formula, method, remark, result
"glassy YHfZrOxNy (Y:Hf:Zr = 39:31:30, O:N = 71:29)", r2SCAN+rVV10, a learned potential made the glass, average Born effective charge of Hf 4.69 e; average Born effective charge of N -3.19 e; average Born effective charge of O -2.62 e; average Born effective charge of Y 3.88 e; average Born effective charge of Zr 4.84 e
amorphous Al76Hf13Zr11 oxynitride with 37% N, r2SCAN+rVV10, a learned potential made the glass, average Born effective charge of Al 2.76 e; average Born effective charge of Hf 4.53 e; average Born effective charge of N -2.57 e; average Born effective charge of O -2.17 e; average Born effective charge of Zr 4.38 e